Computed values

## KInSn4S10 (C2/m)
r²SCAN+rVV10 results
bulk modulus B: 32 GPa

## Al3RhO6 (P21/c, no. 14)
DFT-HSE06 results
calculated Eg (direct): 3.72 eV
calculated band gap with SOC: 3.67 eV

## MgRu3Sb3 (P61)
r²SCAN+rVV10 results
average volume per atom: 18.5 Å³ per atom

## niobium(IV) oxide (Pbca, no. 61)
DFT-r2SCAN results
formation enthalpy: -2.74 eV/atom
experiment: NbO2 (I41/a): formation enthalpy = -796.2 kJ/mol (298 K)

## Sb3S4 (P21/m, no. 11)
r²SCAN+rVV10 results
formation enthalpy: -0.27 eV/atom

## ZnZrGeO5 (Pbam)
r²SCAN+U results
calculated Eg (direct): 3.83 eV

## calcium scandium oxide (Pmmn, no. 59)
DFT-r2SCAN results
shear modulus μ: 60 GPa
elastic modulus (E): 155 GPa

## Ta2MoS8 (Pban, no. 50)
rev-vdW-DF2 results
density ρ: 4.46 g/cm^3
formation energy with respect to competing phases: 219 meV/atom

## La2NiO5 (P21, no. 4)
r²SCAN+U results
remark: the magnetic order is undecided
net magnetization: 0.00 μB/atom

## SnSe7 (P-1, no. 2)
r²SCAN+rVV10 results
formation enthalpy: -0.10 eV/atom

## Li25CaBi9 (P63/mcm, no. 193)
r²SCAN+rVV10 results
net magnetization: 0.00 μB/atom

## Mn4CoSiB2 (I4/mcm, no. 140)
DFT-r2SCAN results
self-consistent anisotropy field Ba at the r2SCAN level: -0.6 T
dimensionless magnetic hardness calculated self-consistently with r²SCAN: 0.00
upper bound on the magnetic energy product calculated self-consistently with r²SCAN: 0 kJ/m³
magnetization μ_0M (r2SCAN): 1.69 T